Computed values

We ran r²SCAN on CePd2In (P63/mmc) and found that its states at the Fermi level is 0.72 per eV per atom.